Calculated properties

## Ca₃NAs [Pnma]
PW91 results
orientationally averaged effective hole mass (harmonic average): 0.257 mₑ

## CuHgMg [Imma]
PET-MAD-S 1.6 (machine-learned potential) results
mean atomic volume: 17.7 Å3/atom

## MoTiGe₂ [P-6m2], +2.4% biaxial strain parallel to (0001)
SevenNet-l3i5 (machine-learned potential) results
strain energy: 7.033 meV per atom
mean biaxial stress (tension positive): 2.621 GPa

## rutile FeF2 [P42/mnm], +1% biaxial strain in the (001) plane
rSCAN results
magnetic moment: 0.00 μB/atom
lab value: FeF2 (amorphous): saturation moment per atom 1.3 μB (film, approximate; saturated at high field, below 21 K, magnetization)

## CuMg₃O₄ [Pm-3m], -0.5% biaxial strain parallel to (001)
DFT (LDA) results
DOS near EF (about ±0.2 eV): 0.169 states/eV per atom

## Mo₃TaN₄ [R-3m], external pressure of 6 GPa
DFT-PBE results
unit cell dimension a: 3.075 Å
c: 29.89 Å
theoretical density: 10.69 g cm⁻³
average nearest-neighbor distance ⟨dNN⟩: 2.162 Å
shortest center-to-vertex distance in the Mo coordination polyhedron: 2.163 Å
distance from Mo to its farthest first-shell neighbor: 2.188 Å

## K2AuFeH6 [P4/mmm]
DFT-PBE results
formation energy: -0.02 eV/atom

## Sn₂S₂SeTe [P3m1], shear strain of +3.38% between the [11-20] and [1-100] directions
PBE+D3(BJ) results
DOS near EF (about ±0.2 eV): 0.236 states/eV per atom
strain energy: 1.840 meV per atom
shearing stress: 0.742 GPa